Simulation summary

At the DD-r2SCANH with spin-orbit coupling level, GaO (R-3m) shows a DD-r²SCANH direct–fundamental gap difference Eg,dir − Eg of 0.04 eV.

According to r2SCAN+rVV10, Sr2CBi (I-42d) has a magnetization M of 0.00 μB/atom.

At the r²SCAN level, Si3AsH6 (P-3) shows an incompressibility of 3 GPa.

According to r2SCAN+rVV10, Na2SbAsTe4 (P2/m) has a V/N of 29.7 Å^3/atom.

According to HSE06+D3, ZnI2 (Ibam) has an enthalpy of formation of -0.64 eV/atom. In the lab, ZnI2 (I41/acd) shows a formation enthalpy of -208 kJ/mol (298 K).

According to r²SCAN, the AgPt8(2-1-11) surface (P-31m) has a surface energy of 1.57 J m⁻².

According to GGA-PBEsol, Co6La2Ca3 (R-3m) has a shear elastic modulus of 21 GPa and a Young's modulus E of 56 GPa.

According to r²SCAN, Rh5FeSm2B2 (P4/mbm) has a V/N of 14.5 Å^3/atom.